Computed values

In the lab, PbF2 (Fm-3m) shows a longitudinal speed of sound of 3.43 km/s (fluorite, polycrystal), a transverse speed of sound of 1.7 km/s (fluorite, 298 K, Hill average of single-crystal elastic constants, resonance) and a Debye temperature of 225 K (cubic, single crystal). With PBEsol, we obtain for cubic lead fluoride a longitudinal speed of sound in a polycrystal of 3.709 km/s, a transverse speed of sound in a polycrystal of 1.739 km/s and an elastic Debye temperature of 226.5 K.
Calculations on 2H-tin disulfide (P-3m1, No. 164) (-0.75% uniaxial strain parallel to [1-100]) with PBE+D3(BJ) yield a volume of 22.4 Å³/atom.
Calculations on Au1 Sn1 Y1 (P63mc, No. 186) with r2SCAN yield a formation energy of -0.93 eV/atom.
With LDA, we obtain for Ca1 Ni2 Si2 (I4/mmm, No. 139) a formation energy of -0.72 eV/atom.
In experiments on Ag (Fm-3m), the plasma energy is 9 eV. With LDA, we obtain for silver a density of states within about 0.2 eV of the Fermi level of 0.257 states/eV per atom, a mean Fermi velocity of 14.35 10⁵ m/s, a Drude plasma energy (mean over directions) of 9.359 eV and a resistivity times mean free path, ρλ (mean over directions) of 8.156 10⁻¹⁶ Ω m².
With SCAN, we obtain for tantalum phosphide (P-6m2, No. 187) a density of states within about 0.2 eV of the Fermi level of 0.148 states/eV per atom.
With GLLB-SC, we obtain for antifluorite lithium telluride (Fm-3m, No. 225) (uniaxial [111] strain of +2.4%, laterally clamped) a mean electron effective mass of 0.37 m_e.
With PET-OMat-S (machine-learned potential), we obtain for antifluorite sodium selenide (Fm-3m, No. 225) a mean lattice thermal conductivity at 300 K of 3.424 W/(m K) and a mean lattice thermal conductivity at 300 K with a single isotope of each element of 3.458 W/(m K).